elementary step Ni(CH₂CHCH₂)₂(ads) → Ni(CH₂CHCH₂)(CH₂CCH₂)(ads) + H(ads) on CH₂CHCH₂-precovered (2.9 nm⁻²) δ-Ni₂Si(100) with Ni termination, indexed in the b < a < c setting, 1.05 nm² of surface per periodic cell
functional: r2SCAN+rVV10//rev-vdW-DF2
remark: the same calculation in rev-vdW-DF2 missed its lab check on clean surfaces' barriers; the layer rearranges into a higher form than its reference, and a lower one may exist; it binds differently on the clean surface
change in transition-state energy from the clean surface, with both energies relative to the gas: 2.47 eV

Ni atom dissolved interstitially in amorphous Al₂SiO₅, defect charge +3, EF at mid-gap, mean over cells (lowest-energy site in each)
functional: HSE06 on r2SCAN geometries
remark: not checked against measurements; a learned potential made the glass
insertion energy relative to an isolated Ni atom: 0.76 eV

baddeleyite-type HfO₂, Cu–Sc complex (Cuᵢ–Sc_Hf), net spin moment: 0 μB for charge 0, 1 μB for charge -1, metastable defect configuration for charge 0
functional: r2SCAN
remark: one charge is never the lowest (negative U); the host also self-traps holes; from an extrapolated curve; such barriers missed their lab check, and real ones can be far lower
non-radiative hole-capture barrier by Marcus theory, starting from charge state -1: 2.41 eV

gas-phase dissociative ionization e⁻ + PCl2(hmds) → PCl(hmds) + Cl⁺ + 2 e⁻, hmds: bis(trimethylsilyl)amido
functional: B2GP-PLYP-D3(BJ)//ωB97X-D3(BJ)
remark: not checked against measurements
0 K thermochemical threshold energy: 16.20 eV

zircon-type HfSiO₄, oxygen divacancy (VO–VO), charge +2, atom: O with 1 Si at 1.66 Å and 2 Hf at 2.09 to 2.27 Å, 2.4 Å from the defect
functional: r2SCAN
remark: the vacancy's electrons may be shared out unevenly
ground-state partial charge on oxygen from Bader analysis: -1.49 e
defect-induced change in the Bader charge on oxygen: -0.01 e

FeF₃(01-12) surface at its five-coordinated site, reaction Fe(hfac)2* + F* + Hhfac(g) → Fe(hfac)3* + HF(g) at a top Fe atom (originally bonded to 5 F), simulation cell with a 1.33 nm² cross-section parallel to the surface
functional: rev-vdW-DF2//r2SCAN+rVV10
remark: not checked against measurements; a state may be metastable; crowded by its periodic images
reaction energy ΔE for taking up the ligand: 0.12 eV

SiH₂Cl₂* → SiHCl₂* + H* on Si-terminated IrSi(011) (b < a < c) with 10.2 F nm⁻² preadsorbed, 1.57 nm² of surface per periodic cell
functional: r2SCAN+rVV10//rev-vdW-DF2
remark: the same calculation in rev-vdW-DF2 missed its lab check on clean surfaces' barriers; the surface itself rearranges; the layer rearranges into a lower form than its reference; an adsorbed state may be short-lived; it may split as it lands; the layer has a lower arrangement that the search missed; counts from the reactant's rearranged layer; the search may have missed a lower arrangement of the layer; may include a further rebuilding of the surface
activation energy from the adsorbed reactant: 0.40 eV

beta-Ga₂O₃, Ge–Fe complex (GeGa–FeGa), most stable geometry for each charge state
functional: r2SCAN
remark: its two charges lie on unlike sites or axes; not checked against measurements
(0/+) charge transition level above the VBM: 2.74 eV
dε(+1/0)/dP, referenced to the VBM: 17 meV/GPa
d(EC − ET)/dp, +1/0 level: 28 meV/GPa

single Ta adatom on H/Ru(0001) (θ_H = 1 ML in fcc hollows)
functional: rev-vdW-DF2
remark: the same calculation in r2SCAN+rVV10 missed its lab check on barriers; the adatom is metastable, as it's lower once it enters or rearranges the surface; it may sink or react before it hops
adatom migration barrier for hopping in the most favorable direction: 0.626 eV

interstitial H near the interface of amorphous Al2O3 on ZnO(11-20), 2.7 Å from interface 1 in a-Al₂O₃, bonded to 1 O for q = +1 and to 2 Al for q = -1
functional: HISS
remark: one site in one model; shallow levels aren't counted
q (E_VBM ≤ EF ≤ E_CBM, ZnO): 1 e

β-Si₃N₄(0001) (OH: 6.0 nm⁻², NH: 6.0 nm⁻²), band of the antisymmetric Si-O stretch of O bonded to two Si (one mode per cell) at the reacting site after the step O-H* + SiMe3(NMe2) → O-SiMe3* + HNMe2, cell covering 1.5 square nanometres
functional: r2SCAN+rVV10
remark: the product may have lower forms
mean length of the bonds involved in the stretch: 1.638 Å
Cartesian force constant of the bonded pair projected onto the bond axis: 23.3 eV/Å²

alpha-Al₂O₃, vacancy–C complex (VO–CO), net spin moment: 0 μB for charge +2, 1 μB for charge +1, metastable defect configuration for charge +1
functional: HSE06
remark: it has rearranged away from the named sites; a lower electronic state was found; such energies were too low in their lab check
vertical emission energy for radiative electron capture at charge state +2: 1.75 eV
vertical electron photoionization energy of the defect in charge state +1: 6.95 eV
vertical transition energy for radiative hole capture, initial charge state +1: 1.16 eV
vertical optical transition energy for hole ionization at q = +2: 6.36 eV

interstitial H near the a-Al₂O₃/a-Si₃N₄ interface, 0.5 Å from interface 2 in a-Al₂O₃, bonded to 1 O for q = +1 and to 2 Al for q = -1
functional: HSE06
remark: one site in one model; a metastable level; the H stays a proton, with its electrons on the stack's own atoms; its depth differs with its charge; this method missed its lab check; includes rebonding
vertical CTL (0 → +1) referenced to the VBM of a-Si₃N₄: 0.81 eV
E(q = +1, geometry of q = 0) − E(q = +1, relaxed geometry): 1.61 eV
mass-weighted displacement ΔQ between charge states +1 and 0: 7.9 amu^½ Å

baddeleyite (ZrO₂), Ti–Si complex (TiZr–SiZr), most stable geometry for each charge state
functional: HSE06
remark: not checked against measurements
relaxation volume of the defect with charge -1, electron chemical potential at the VBM: -0.8 Å3
ΔV_rel (q = -1, EF = EC): -0.3 Å3

non-crystalline In–Ga–Zn oxide with [In]:[Ga]:[Zn] = 2:3:1, In atom (bonded to 5 O; to 6 O without the defect; 3.01 Å from the defect) at interstitial H (charge -1; as a hydroxyl; nearest metals Ga at 2.3 Å, Ga at 2.4 Å, In at 2.7 Å, In at 2.8 Å and In at 3.0 Å)
functional: r2SCAN
remark: such values missed their lab check, which had only other elements; a learned potential made the glass; metals trap two of the electrons, and in HSE06 such forms are almost never as stable as charge +1; includes a lasting rearrangement of the glass
¹¹⁵In C_Q: 334 MHz
ηQ: 0.46

gallium zinc oxide (amorphous, 1 Ga per 1 Zn), Ga atom (bonded to 4 O; 3.80 Å from the defect) at an O vacancy holding one H (charge +1; as H on metal; the missing O was bonded to 1 Ga and 2 Zn; nearest metals Zn at 1.6 Å, Zn at 1.9 Å, Ga at 2.8 Å, Ga at 3.2 Å and Ga at 3.4 Å)
functional: r2SCAN
remark: not checked against measurements; a learned potential made the glass; includes a lasting rearrangement of the glass; without the cell's charged background, about 0.2 eV higher per unit of positive charge; with the core hole its sign may differ
initial-state Ga 1s core-level shift (CLS) from the mean Ga binding energy in the defect-free film: 0.39 eV
initial-state ΔBE(Ga 1s) vs. the same atom without the defect: -0.03 eV